First-principles data

WC gives Hf3FeRh2 [P4/mmm] (remark: doubtful: it includes the strain energy of another functional's geometry) a formation energy of -0.7 eV per atom. BEEF-vdW predicts that MnS6F2 [C2/m] (opposite spins on successive (001) layers) (remark: doubtful: it includes the strain energy of another functional's geometry) has an energy relative to the ferromagnetic start of -12.08 meV per Mn atom. PBEsol gives Sc4AlSiNO8 [P21/c] an elastic Debye temperature of 632.2 K. LDA predicts that Li5PSe [P4/mmm] has an elastic Debye temperature of 531.5 K. PBEsol predicts that Sr2Mg2ZnIn3Si4 [Cm] has a density of states within about 0.4 eV of the Fermi level of 0.298 states/eV per atom. LDA gives V2Ir3Zn [P4/mmm] (at a pressure of 3 GPa) a density of states within about 0.2 eV of the Fermi level of 0.885 states/eV per atom. PET-OMat-S+D3(BJ) (machine-learned potential) predicts that InScCl6 [C2] has a volume of 26 Å³ per atom. PBEsol gives W2Mo5 [I4/mmm] a lowest optical phonon at the zone centre (negative if imaginary) of 81.72 cm⁻¹. r2SCAN gives SrCaRuH6 [F-43m] a formation energy of -0.7 eV per atom. r2SCAN gives TiCoNi2Ge2 [P4mm] (in the TiPdNi2Ge2 lattice) (remark: doubtful: two programs disagree under PBEsol) a magnetic moment of 0.6 μB per atom. When unstrained MgBi2O6 (P42/mnm) is measured, the optical gap is 1.61 eV (diffuse reflectance). rSCAN gives trirutile-type MgBi2O6 (+3% [110] uniaxial strain) a theoretical band gap of 0.0 eV. HSE06 gives K4Ta3NbO12 [Im-3m] ((111) plane strained biaxially by +1%) a theoretical smallest direct gap of 3.279 eV, an energy relative to the unstrained cell of 2.810 meV/atom and a mean in-plane stress, positive in tension of 3.778 GPa.